Calculated properties

Sr₂Cu₂O₅ (Pbam, orthorhombic), -3% strain along [001], no Poisson relaxation; mBEEF; near-Fermi-level density of states (DOS, window half-width ≈ 0.4 eV): 0.319 states/eV per atom
NiGe4 (P3121); LDA (remark: doubtful: the average over energy may be far from the value at the Fermi level itself, and can even change the other way); near-Fermi-level density of states (DOS, window half-width ≈ 0.4 eV): 0.381 states/eV per atom